{"compound": "BaSr5Mg6", "space_group": "Cmmm, orthorhombic", "method": "r2SCAN meta-GGA", "V/N [Å^3/atom]": 38}